Calculated properties

| Formula | Symmetry | Theory | Remark | E_form [eV atom⁻¹] |
|---|---|---|---|---|
| Ba3Pd2Ag2 | Immm | LDA | doubtful: it includes the strain energy of another functional's geometry | -0.37 |